Calculations on isolated yttrium atom on a free-standing hexagonal BN monolayer with a quadruple vacancy, formed by removing one N atom and the three atoms bonded to it (TS for passing through the sheet) with r²SCAN+rVV10 yield a normal distance to the central plane of the 2D layer of 0.05 Å, an Y Bader charge of 2.23 e, a Hirshfeld-partitioned spin magnetization on Y of 0.04 μB, a total spin moment M_tot of 3 μB, a shortest Y-N distance of 2.37 Å and a shortest Y-B distance of 2.82 Å. Calculations on the gas-phase ion-pair formation e⁻ + SnMe3I → SnMe2I⁺ + CH3⁻ + e⁻ with B2GP-PLYP-D3(BJ)//ωB97X-D3(BJ) (remark: not checked against measurements) yield a thermodynamic energy threshold E_thr at 0 K of 9.63 eV. Calculations on GaN (wurtzite), Sc content 8.33% of cation sites ((0001) thin film under -2% biaxial strain, one quasirandom Ga44Sc4N48 supercell) with DFT (LDA) (remark: the same calculation in r2SCAN+rVV10 missed its lab check) yield an ε∞ (E ⊥ c) of 5.67 and an ε_zz^∞ (z ∥ c) of 5.98. With rev-vdW-DF2, we obtain for Mo(111) with adsorbed AlBr3 (remark: some starts fell apart, so it may be short-lived) a shortest Al–Mo bond length between adsorbate and surface of 2.67 Å, a shortest Br–Mo bond length between adsorbate and surface of 2.58 Å and an internal Al-Br bond length of the adsorbate of 2.58 Å. With ωB97M-V/C-PCM//B3LYP-D4, we obtain for the aqueous cleavage of the Si-Si bond of Si(OH)2F-SiH3 (a cluster model of silicon) by water (3 further explicit waters, in pure water, associative path) (remark: this method missed its lab check) a free energy of the pre-reaction complex with respect to the isolated reactants at 25 °C of 7.5 kJ mol⁻¹, a G(TS1) − G(separated reactants) for Si–O bond formation with H transfer at 25 °C of 61.3 kJ mol⁻¹, a free energy ΔG of the reaction intermediate referenced to infinitely separated reactants (adduct, 25 °C) of 55.6 kJ mol⁻¹, a Gibbs energy at 25 °C of the second activated complex (Si–Si bond scission and 3 hydrogen transfers) taking the separated reactants as zero of 94.3 kJ mol⁻¹ and a free energy of the product complex with respect to the isolated reactants at 25 °C of -103.7 kJ mol⁻¹. Calculations on HF/AlN(10-10), clean surface (coverage 1.08 per nm², reacted: split into F (on Al) and H (on N), 1 F-H bond opened) with rev-vdW-DF2//r²SCAN+rVV10 (remark: not checked against measurements) yield a reactive adsorption energy from the gas (negative if exothermic) of -3.42 eV. Calculations on the (V_N + H_i) complex in wurtzite gallium mononitride (charge +1, spin 1/2, about Cs symmetry, nucleus: Ga with 4 N at 1.94 to 1.95 Å, 3.12 Å from the atom with the most spin, mean of 2 alike) with hybrid DFT (HSE06) (remark: this charge is never the stable one; the isotropic part lacks core polarization) yield a ⁶⁹Ga A-tensor eigenvalue of least magnitude of 46.1 MHz, a middle principal value of A(⁶⁹Ga) by magnitude of 46.6 MHz and a largest-magnitude principal value of the ⁶⁹Ga hyperfine tensor of 54.8 MHz. Calculations on CF3CO* dissociation into CF3* and CO* on N-precovered Rh(111) (4.0 N/nm²) (surface cell area 1.01 nm²) with r²SCAN+rVV10//rev-vdW-DF2 (remark: not checked against measurements; the slab's lower magnetic state isn't used) yield a ΔE of reaction with adsorbates at infinite separation of -0.88 eV.